Simulation summary

## the transition state of the gas-phase reaction Mo(N(CH3)2)4 + SiH3OH → Mo(N(CH3)2)3(OSiH3) + HN(CH3)2, singlet path; second reactant: a molecular model of a lone silanol, in its smallest model; surface modeled: silica
ωB97X-D3(BJ) results
imaginary frequency ν‡ (absolute value): 350 1/cm
Hirshfeld charge of the first reactant fragment: 0.15 e